[r2SCAN ΔSCF on r2SCAN+rVV10 geometries] Mo(110), with half a layer of O in threefold hollows (2×1), surface Mo atom (bonded to O and 10 Mo, and to I of the adsorbate; 1.1 Å below the adsorbate-free surface's top heavy atom) beside intact adsorbed EtI, coverage 0.89 per nm² (remark: its lab check passed, but had no case like this): BE(Mo 3d5/2) relative to the Fermi edge with single-line experimental calibration = 228.10 eV, Mo 3d5/2 core-level shift with respect to the substrate line = 0.20 eV, Mo 3d5/2 initial-state shift vs. the substrate line = 0.35 eV, final-state component of the Mo 3d5/2 CLS (referenced to the substrate line) = -0.15 eV